Cu2NiTaTi [P4/nmm, no. 129], (110) biaxial strain, ε = -3.6% by r2SCAN meta-GGA -> volume 13 Å³ per atom
YBr3 [R-3] by rVV10 -> volume 34 Å³ per atom